[DFT-r2SCAN] Ge2SSe, 2D slab: electron affinity (EA) = 3.19 eV
[HSE06@PBE] Sb2Se2Te, 2D slab, biaxial strain ε_∥ = -1.6% (remark: doubtful): electron affinity (EA) = 4.15 eV
[HSE06@PBE] Mo2S3Se, 2D slab (remark: doubtful): electron affinity (EA) = 4.03 eV
[DFT (LDA)] WTe2, 2D slab: electron affinity (EA) = 3.72 eV
[DFT-PBE] InSbSeTe2, sheet (remark: doubtful): electron affinity (EA) = 4.99 eV
[optB88-vdW] GaAl2InSe6, 2D slab, biaxial strain ε_∥ = +3.6% (remark: doubtful): electron affinity (EA) = 5.65 eV
[PBE0@PBE] ZnGeI6, 2D slab: electron affinity (EA) = 5.39 eV
[PBE+SOC] InS, 2D slab, uniaxial strain of +0.75% in the sheet plane, transverse to the shortest primitive vector: electron affinity (EA) = 4.14 eV
[RPBE] InScS3, 2D slab (remark: doubtful): electron affinity (EA) = 4.14 eV
[HSE06@PBE] Ga2SeS, sheet (remark: doubtful): electron affinity (EA) = 3.26 eV
[DFT (LDA)] CdPb3O4, sheet, +2.4% biaxial strain in its plane (remark: doubtful): electron affinity (EA) = 3.02 eV
[DFT-PBEsol] Ti3SeS5, 2D slab, cell parameters taken from Hf3SeS5 (remark: doubtful): electron affinity (EA) = 5.64 eV
[DFT-r2SCAN] SnS, 2D slab: electron affinity (EA) = 2.95 eV
[DFT-PBE] SnPtS4, sheet, +2% biaxial strain in its plane: electron affinity (EA) = 4.90 eV
[HSE06@PBE] GeSSe, 2D slab, cell parameters taken from SnSSe (remark: doubtful): electron affinity (EA) = 5.61 eV
[MS2] GeBiSbS4, sheet (remark: doubtful): electron affinity (EA) = 5.99 eV
[DFT-r2SCAN] PdTe2, sheet, -1% biaxial strain in its plane: electron affinity (EA) = 3.83 eV
[DFT-PBEsol] PbFI, 2D slab, biaxial strain ε_∥ = -0.75%: electron affinity (EA) = 4.18 eV
[DFT-r2SCAN] Sn2S3Se, 2D slab (remark: doubtful): electron affinity (EA) = 5.11 eV
[rVV10] PbSe, 2D slab, uniaxial strain of +1% in the sheet plane, transverse to the shortest primitive vector: electron affinity (EA) = 3.50 eV
[DFT (LDA)] AlBSb2, 2D slab: electron affinity (EA) = 4.27 eV
[revPBE] Al2SeS, 2D slab, biaxial strain ε_∥ = +6%: electron affinity (EA) = 3.77 eV
[DFT-PBEsol] ZnCaCl4, 2D slab: electron affinity (EA) = 3.69 eV
[DFT (LDA)] PtSnSe4, 2D slab, uniaxial strain of +2.4% in the sheet plane, transverse to the shortest primitive vector: electron affinity (EA) = 4.84 eV